Computed values

compound; system; method; remark; relaxation contribution to the Al 2p3/2 chemical shift with respect to the substrate peak [eV]
AlN(0001) with 3/4 ML of F (1 ML = one per top-layer Al atom); "surface Al atom (bonded to F and 3 N; 1.7 Å below the adsorbate-free surface's top heavy atom) beside intact adsorbed InMe3, θ = 1.00 nm⁻²"; r2SCAN ΔSCF on r2SCAN+rVV10 geometries; "its lab check passed, but had no case like this; the slab has an unscreened polarization field; partly dissociated, with a bond stretched by over 18%; at best metastable, as a reacted form is lower; a bond of the surface opens"; 0.39